DFT results

hexagonal Fe3 Mg2 O9 Sb1 (0001) surface (P6_3/mcm); r2SCAN+U (remark: may be polar); surface energy σ: 1.43 J m-2
orthorhombic lithium bismuth sulfide LiBiS2 (Pnma); HSE; computed minimum vertical gap between the valence and conduction bands: 2.36 eV